DFT results

PBEsol+U run on AgMnAlTe3 (space group Cm, no. 8) (remark: not the ground state) finished: atomic volume = 30.7 Å3/atom
DFT (PBEsol) run on Sc2Ru2Al (space group Immm, no. 71) (remark: without LO-TO splitting) finished: ω_max(Γ) = 373 1/cm
DFT (PBEsol) run on CrZnSn2O6 (space group R3, no. 146) finished: DOS near EF (about ±0.2 eV) = 0.265 states/eV per atom, shear modulus (VRH average) = 58.59 GPa, VRH-averaged elastic modulus E = 154.2 GPa, elastic stiffness coefficient c11 = 268.3 GPa, elastic stiffness coefficient c12 = 140.9 GPa, elastic stiffness coefficient c13 = 91.90 GPa
DFT (r2SCAN) run on cubic perovskite CsHgF3 finished: a-axis lattice constant = 4.597 Å, D_calc = 6.674 g cm⁻³, mean nearest-neighbor separation = 2.489 Å, shortest bond length from Cs to its first coordination sphere = 3.251 Å, largest Cs–ligand distance in the first coordination shell = 3.251 Å; vs observed: a = 4.57 Å (cubic perovskite)